Calculated properties

PdWP₂ (space group #194) by PBEsol -> volume per atom 14.8 Å3/atom